At the mBJ level, monoclinic InGa$_{2}$Te$_{3}$ [C2/m] shows a band gap calculated with the modified Becke–Johnson potential of 1.47 eV.
At the mBJ level, orthorhombic Ta$_{4}$SiTe$_{4}$ [Pbam] shows a band gap calculated with the modified Becke–Johnson potential of 0.00 eV.
At the mBJ level, Gd2OSe2 [Pnma] shows a band gap calculated with the modified Becke–Johnson potential of 1.66 eV.